compound; case; theory; remark; result
CO/Ru(0001) with 5.9 CO nm⁻² preadsorbed; 1.02 nm² cell; rev-vdW-DF2; -; "q_ads (Bader) -0.21 e; adsorption-induced work function change 0.10 eV; upper end of the adsorbate's harmonic vibrational spectrum 1963 cm^-1"
TiCl4 adsorbed on Mo(110), with half a layer of O in threefold hollows (2×1); coverage 0.89 per nm², intact; r2SCAN+rVV10; "partly dissociated, with a bond stretched by over 18%; at best metastable, as a reacted form is lower in r2SCAN+rVV10"; "adsorbate net charge from Bader analysis -0.14 e; work function change upon adsorption 0.38 eV"